Calculated properties

excess carbon atom in a-Ti42Si8N50, in one cell, at the most stable site, with nearby atoms Si 1.88, Ti 2.09, Ti 2.18, Ti 2.23, Ti 2.30, Ti 2.30 Å away / r2SCAN meta-GGA (remark: a learned potential made the glass) / vibration frequency of the softest of the three carbon modes in a static host: 439 cm-1 / C local vibrational mode (LVM) frequency (middle of three, fixed host): 581 cm-1 / ν_max of the three C modes (host fixed): 695 cm-1
the transition state for diffusion of C into the Ru(0001) surface, 1.7 C atoms/nm², between its most stable site on the surface and that up to 2.15 Å deep / rev-vdW-DF2 / wavenumber ν̃ of the lower of two localised C modes across the path in a static lattice: 756 cm-1 / higher of the two C vibrational frequencies perpendicular to the path (host atoms fixed): 759 cm-1